Calculated properties

At the PET-OMat-S (machine-learned potential) level, Hf$_{2}$ZrNi$_{4}$Si$_{4}$ in Immm, orthorhombic shows an E$_{form}$ of -0.9 eV per atom.

At the DFT-PBEsol level, Zr$_{2}$InN in Cmcm, orthorhombic shows an E$_{form}$ of -1.1 eV per atom.

At the PET-OMat-S (machine-learned potential) level, Mg$_{2}$Y$_{6}$C in C2/m, monoclinic shows an E$_{form}$ of -0.2 eV per atom.

According to revTPSS, W$_{2}$SeTe$_{3}$ in P2$_{1}$/m, monoclinic (remark: doubtful: it includes the strain energy of another functional's geometry) has an E$_{form}$ of -0.2 eV per atom.